Computed values

rhombohedral GaMo4S8 / r2SCAN / in-plane (ab) hole effective mass 4.9 mₑ / hole effective mass along [001] 5.3 mₑ